An Agᵢ center in hexagonal Ta₂AlC (P6₃/mmc, #194) was studied in r2SCAN, where its local magnetic moment on Ag equals 0 Bohr magnetons, its trace of the relaxation volume tensor equals 14.9 Å3, its shortest silver-aluminum distance equals 2.30 Å and its shortest silver-tantalum distance equals 2.85 Å.